First-principles data

Formula  Symmetry  Method  Result
HfNiAl₅  P4/mmm, No. 123  MS2  calculated band gap 0.00 eV
KCd₄Sb₃  P4/mmm, No. 123  LC-ωPBE  volume 30.0 Å³ per atom